Computed values

Task: estimate the r2SCAN+D3(BJ) result for alpha-tetrathiafulvalene (C6H4S4) (at 0.5 GPa).
Answer: longest C–neighbour distance in the first coordination sphere 1.351 Å and volume change -3.543 %

Q: What does HSE06+D3 give for C8H6Br4 (#2) (at 8 GPa)?
A: The longest C–neighbour distance in the first coordination sphere is 1.466 Å and the volume change is -28.36 %.

Task: estimate the HSE06+D3 result for C2ClNO (#2) (at 0.5 GPa).
Answer: longest C–neighbour distance in the first coordination sphere 1.193 Å and volume change -6.265 %

Q: What does r2SCAN+D3(BJ) give for C14H18Br2N2Pd (#2)?
A: The longest C–neighbour distance in the first coordination sphere is 1.490 Å.